DFT results

* intermetallic V2Pb [I4/mmm], at the lattice parameters of Ta2Pb: r²SCAN mean nearest-neighbour distance 2.783 Å, mean bond length between the V site and its 14 nearest neighbours 3.149 Å
* Ni6Ge2Si [P-62m], +2% biaxial strain in the (0001) plane, other dimensions held: GGA-PBEsol mean nearest-neighbour distance 2.359 Å, minimum first-shell distance around Ni 2.311 Å, maximum first-shell bond length around nickel 2.898 Å
* scandium silver selenide ScAgSe2 [P3m1], at the lattice parameters of ScAgS2: HSE mean nearest-neighbour distance 2.517 Å, mean distance between the Se site and its first-shell neighbors 2.603 Å
* intermetallic Ti3Ta [Cmcm], at the lattice parameters of Ti3V: GGA-PBEsol mean nearest-neighbour distance 2.694 Å, mean bond length between the Ta site and its 10 nearest neighbours 2.742 Å